DFT results

1. Ga3AsS3 (Pmn21): r²SCAN ρ 4.02 g/cm3, cohesive energy of the solid 3.54 eV atom⁻¹
2. strontium rhodium hydride SrRhH3 (Pm-3m): r²SCAN ρ 6.05 g/cm3, decomposition energy (negative if stable) 11 meV/atom, cohesive energy of the solid 3.46 eV atom⁻¹, density of states at the Fermi level 0.18 per eV per atom